First-principles data

Within DFT (PBEsol), In2CN2O2 in P63/mmc is found to have a Voigt–Reuss–Hill shear modulus of 19.51 GPa, a Young's modulus (Voigt–Reuss–Hill average) of 55.95 GPa, a C11 of 166.9 GPa, a C12 of 134.0 GPa and a C13 of 111.7 GPa.